Calculated properties

formula, symmetry, system, method, bond length d of the most stretched W–W pair at a tensile strain of 0% [Å], bond length d of the most stretched W–W pair at a tensile strain of 1% [Å], bond length d of the most stretched W–W pair at a tensile strain of 2.5% [Å], bond length d of the most stretched W–W pair at a tensile strain of 5% [Å], bond length d of the most stretched W–W pair at a tensile strain of 7.5% [Å], bond length d of the most stretched W–W pair at a tensile strain of 10% [Å]
W, "Pm-3n, cubic", "A15 structure, uniaxial tension along [100], all other stress components relaxed", DFT-r2SCAN, 2.525, 2.551, 2.588, 2.652, 2.715, 2.778